DFT results

r2SCAN+rVV10 gives MgCdZn2S4 [Pc, no. 7] a mass density of 3.83 g/cm^3, a ΔE vs. competing phases of 22 meV atom⁻¹ and a cohesive energy of 3.44 eV atom⁻¹.
r2SCAN+rVV10 gives Ni4Pt5 [I4/mmm, no. 139] a mass density of 16.89 g/cm^3, a ΔE vs. competing phases of 1 meV atom⁻¹, a cohesive energy of 5.71 eV atom⁻¹ and a density of states at the Fermi level of 0.90 per eV per atom.
r2SCAN predicts that FeIn2 [P4/mmm, no. 123] has a mass density of 7.61 g/cm^3, a cohesive energy of 3.09 eV atom⁻¹ and a density of states at the Fermi level of 0.25 per eV per atom.
r2SCAN gives SrAg3Sb2 [C2/m, no. 12] a mass density of 7.29 g/cm^3, a ΔE vs. competing phases of 33 meV atom⁻¹, a cohesive energy of 2.99 eV atom⁻¹ and a density of states at the Fermi level of 0.25 per eV per atom.
PBEsol gives CaTi2Rh3 [P4/mmm, no. 123] a mass density of 7.61 g/cm^3, a ΔE vs. competing phases of -5 meV atom⁻¹ and a density of states at the Fermi level of 0.70 per eV per atom.
r2SCAN+rVV10 predicts that MgZnTeSe [R3m] has a mass density of 4.50 g/cm^3, a ΔE vs. competing phases of 38 meV atom⁻¹ and a cohesive energy of 3.14 eV atom⁻¹.
r2SCAN+rVV10 predicts that Cu2GeSe2S [Imm2] has a mass density of 5.35 g/cm^3, a ΔE vs. competing phases of 33 meV atom⁻¹, a cohesive energy of 3.77 eV atom⁻¹ and a density of states at the Fermi level of 0.15 per eV per atom.
r2SCAN+rVV10 gives Y2OBr2 [P-3m1] a mass density of 5.33 g/cm^3, a ΔE vs. competing phases of 195 meV atom⁻¹, a cohesive energy of 5.25 eV atom⁻¹ and a density of states at the Fermi level of 0.08 per eV per atom.